Q: What does DFT (r2SCAN) give for olivine-type NaLuSiO$_4$?
A: The average on-site force constant of Na is 68 N/m, the average on-site force constant of Lu is 263 N/m, the average on-site force constant of Si is 731 N/m and the average on-site force constant of O is 280 N/m.

Task: estimate the DFT (r2SCAN) result for Zr2Al4C5 (R-3m).
Answer: average on-site force constant of Zr 246 N/m, average on-site force constant of Al 247 N/m and average on-site force constant of C 256 N/m

Task: estimate the DFT (r2SCAN) result for BaSb$_2$B$_4$O$_{12}$ (C2/c, No. 15).
Answer: average on-site force constant of Ba 67 N/m, average on-site force constant of Sb 635 N/m, average on-site force constant of B 637 N/m and average on-site force constant of O 364 N/m

Q: What does DFT (r2SCAN) give for Ba$_2$Pd(AsO$_4$)$_2$ (C2/m, No. 12)?
A: The average on-site force constant of Ba is 91 N/m, the average on-site force constant of Pd is 335 N/m, the average on-site force constant of As is 781 N/m and the average on-site force constant of O is 250 N/m.

Q: What does DFT (r2SCAN) give for Na$_2$Er$_2$O(BO$_3$)$_2$ (P2$_1$/c, No. 14)?
A: The average on-site force constant of Na is 57 N/m, the average on-site force constant of Er is 248 N/m, the average on-site force constant of B is 631 N/m and the average on-site force constant of O is 297 N/m.

Q: What does r2SCAN+rVV10 give for CuIn$_2$PSe$_2$ (I$\bar{4}$m2, No. 119)?
A: The average on-site force constant of Cu is 60 N/m, the average on-site force constant of In is 141 N/m, the average on-site force constant of P is 167 N/m and the average on-site force constant of Se is 131 N/m.

Q: What does DFT (r2SCAN) give for CaSnTeO$_6$ (P312, No. 149)?
A: The average on-site force constant of Ca is 104 N/m, the average on-site force constant of Sn is 455 N/m, the average on-site force constant of Te is 753 N/m and the average on-site force constant of O is 236 N/m.

Task: estimate the DFT (r2SCAN) result for NiCu$_3$ (Cmmm, No. 65).
Answer: average on-site force constant of Ni 139 N/m and average on-site force constant of Cu 136 N/m

Task: estimate the DFT (r2SCAN) result for RuSiP$_3$O$_{11}$ (R$\bar{3}$c, No. 167).
Answer: average on-site force constant of Ru 468 N/m, average on-site force constant of Si 788 N/m, average on-site force constant of P 986 N/m and average on-site force constant of O 395 N/m

Q: What does r2SCAN+rVV10 give for In$_2$TeS$_2$ (I4$_1$md, No. 109)?
A: The average on-site force constant of In is 152 N/m, the average on-site force constant of Te is 87 N/m and the average on-site force constant of S is 132 N/m.

Task: estimate the r2SCAN+rVV10 result for GeP3 (R-3m).
Answer: average on-site force constant of Ge 112 N/m and average on-site force constant of P 168 N/m

Task: estimate the DFT (r2SCAN) result for cubic perovskite BaRuO3 (Pm-3m).
Answer: average on-site force constant of Ba 116 N/m, average on-site force constant of Ru 349 N/m and average on-site force constant of O 133 N/m

Task: estimate the DFT (r2SCAN) result for Y2MgCu2 (P4/mbm).
Answer: average on-site force constant of Y 79 N/m, average on-site force constant of Mg 54 N/m and average on-site force constant of Cu 60 N/m

Task: estimate the DFT (r2SCAN) result for ordered Sr$_{0.25}$Ca$_{0.75}$S (Cmmm, No. 65).
Answer: average on-site force constant of Sr 104 N/m, average on-site force constant of Ca 82 N/m and average on-site force constant of S 89 N/m

Q: What does r2SCAN+U give for BaMnSnF$_6$ (P3, No. 143)?
A: The average on-site force constant of Ba is 100 N/m, the average on-site force constant of Mn is 157 N/m, the average on-site force constant of Sn is 135 N/m and the average on-site force constant of F is 71 N/m.

Q: What does DFT (r2SCAN) give for MnHC$_2$O$_3$ (P2$_1$/c, No. 14)?
A: The average on-site force constant of Mn is 138 N/m, the average on-site force constant of H is 267 N/m, the average on-site force constant of C is 769 N/m and the average on-site force constant of O is 380 N/m.

Q: What does r2SCAN+rVV10 give for ZnInGaSe$_4$ (I$\bar{4}$, No. 82)?
A: The average on-site force constant of Zn is 94 N/m, the average on-site force constant of In is 147 N/m, the average on-site force constant of Ga is 156 N/m and the average on-site force constant of Se is 129 N/m.

Q: What does DFT (r2SCAN) give for CdThMo$_3$O$_{12}$ (P6$_3$/m, No. 176)?
A: The average on-site force constant of Cd is 125 N/m, the average on-site force constant of Th is 240 N/m, the average on-site force constant of Mo is 967 N/m and the average on-site force constant of O is 250 N/m.

Q: What does r2SCAN+rVV10 give for Tl$_2$PdCl$_4$ (P4/mmm, No. 123)?
A: The average on-site force constant of Tl is 27 N/m, the average on-site force constant of Pd is 223 N/m and the average on-site force constant of Cl is 76 N/m.

Q: What does DFT (r2SCAN) give for La$_2$InSbO$_7$ (Imma, No. 74)?
A: The average on-site force constant of La is 196 N/m, the average on-site force constant of In is 247 N/m, the average on-site force constant of Sb is 544 N/m and the average on-site force constant of O is 179 N/m.

Q: What does r2SCAN+U give for MgNiP2O7 (C2)?
A: The average on-site force constant of Mg is 145 N/m, the average on-site force constant of Ni is 174 N/m, the average on-site force constant of P is 1022 N/m and the average on-site force constant of O is 376 N/m.

Q: What does r2SCAN+U give for CuNiF$_6$ (R$\bar{3}$, No. 148)?
A: The average on-site force constant of Cu is 373 N/m, the average on-site force constant of Ni is 353 N/m and the average on-site force constant of F is 136 N/m.

Task: estimate the r2SCAN+U result for Ba$_2$CoTeO$_6$ (Fm$\bar{3}$m, No. 225).
Answer: average on-site force constant of Ba 122 N/m, average on-site force constant of Co 124 N/m, average on-site force constant of Te 696 N/m and average on-site force constant of O 172 N/m

Q: What does DFT (r2SCAN) give for Mg$_2$Al$_3$TiS$_8$ (R$\bar{3}$m, No. 166)?
A: The average on-site force constant of Mg is 118 N/m, the average on-site force constant of Al is 126 N/m, the average on-site force constant of Ti is 158 N/m and the average on-site force constant of S is 142 N/m.